Calculations on an O atom (neighbours Zn at 1.93 Å (which has 4 O), In at 2.06 Å (6 O), In at 2.12 Å (5 O)) in amorphous InGaZnO4 (a-InGaZnO4) (defect-free, quenched sample 2, 1 eV broadening, energy scale calibrated to ZnO's measured peak) with r2SCAN with a full core hole (remark: such values missed their lab check; a learned potential made the glass) yield an O K-edge absorption threshold (taken at a cross-section of 0.25 Mb) of 531.26 eV, a normalized first moment of the O K-edge XAS spectrum over 528–548 eV of 538.30 eV, an O K-edge NEXAFS peak position (1st of 4) of 532.8 eV, an E_peak (O K-edge XAS, 2nd of 4 peaks) of 534.1 eV, an energy position of peak 3 of 4 in the O K-edge absorption spectrum of 537.7 eV and an O K-edge XANES peak energy (peak 4 of 4) of 546.6 eV.